Computed values

- trigonal Hg$_{6}$SSe$_{2}$Te$_{3}$ (#156): Stillinger-Weber (force field) elastic modulus C$_{44}$ 15.02 GPa, Poisson's ratio (Voigt–Reuss–Hill average) 0.348, longitudinal acoustic velocity (polycrystalline average) 2.927 km/s, v$_{t}$ (polycrystal) 1.414 km/s, Debye temperature Θ$_{D}$ from the average sound velocity 151.9 K
- rhombohedral Sc$_{2}$AsPO$_{6}$ (#160): PBEsol bulk modulus K 91 GPa
- tetragonal V$_{3}$ZrN$_{4}$ (#139): r2SCAN atomic volume 9.6 Å3/atom
- orthorhombic RhGeO$_{4}$ (#65), +1% uniaxial deformation along [010]: r2SCAN lowest optical phonon frequency at Γ (imaginary shown as negative) 139.2 cm⁻¹
- orthorhombic V$_{2}$Hf$_{2}$CN$_{2}$ (#44): r2SCAN room-temperature resistivity 86.7 μΩ cm
- hexagonal Cu$_{2}$Ba (#191): HSE06 bulk modulus K 35 GPa
- tetragonal Zr$_{2}$Hf$_{2}$N$_{3}$ (#139): r²SCAN+rVV10 (remark: doubtful: it includes the strain energy of another functional's geometry) E$_{form}$ -1.80 eV per atom
- tetragonal SnAlZr$_{6}$ (#123): SCAN electronic DOS in a window of about ±0.2 eV centered on the Fermi energy 0.819 states/eV per atom